Computed values

formula, space group, system, theory, result
B20 CoSi, "P2_13, no. 198", shear strain of +4.5% between the [001] and [110] directions, DFT-PBE, elastic strain energy 8.273 meV atom⁻¹; shearing stress 5.433 GPa
trigonal O2 Ti1, "P3_121, no. 152", uniaxially strained by -1.5% along [0001], Buckingham (force field), elastic strain energy 0.324 meV atom⁻¹; longitudinal stress in uniaxial tension (+) or compression (−) -0.320 GPa
monoclinic F2 H1 Na3, "C2/m, no. 12", uniaxially strained by -0.8% along [100], DFT-PBE, elastic strain energy 0.251 meV atom⁻¹; longitudinal stress in uniaxial tension (+) or compression (−) -0.506 GPa
hexagonal Cd1 S1, "P6_3/mmc, no. 194", "ε_biax = +3% in the (11-20) plane, all other strains zero", PBEsol+D3, elastic strain energy 20.64 meV atom⁻¹; ⟨σ∥⟩ (tension positive) 5.167 GPa
Hf5CN4, I4/mmm, "-4.5% uniaxial strain along [110], other dimensions held", PET-OMat-S (machine-learned potential), elastic strain energy 47.66 meV atom⁻¹; longitudinal stress in uniaxial tension (+) or compression (−) -31.57 GPa
monoclinic Ba1 O6 Sn3 Sr2, "C2, no. 5", ε_biax = -1.2% in the (001) plane, DFT (LDA), elastic strain energy 1.217 meV atom⁻¹; ⟨σ∥⟩ (tension positive) -1.087 GPa
tetragonal ordered Ga0.5Al0.5P, "P-4m2, no. 115", ε_biax = +1.5% in the (001) plane, MACE-MPA-0 (machine-learned potential), elastic strain energy 3.331 meV atom⁻¹; ⟨σ∥⟩ (tension positive) 1.696 GPa
hexagonal ordered W0.75Mo0.25Se2, "P-6m2, no. 187", uniaxially strained by +0.75% along [1-100], rev-vdW-DF2, elastic strain energy 0.628 meV atom⁻¹; longitudinal stress in uniaxial tension (+) or compression (−) 1.337 GPa